Computed values

formula  symmetry  functional  mean distance from the In site to its 8 nearest neighbours [Å]
Ir4InAlB4  C2/m  PBEsol  2.779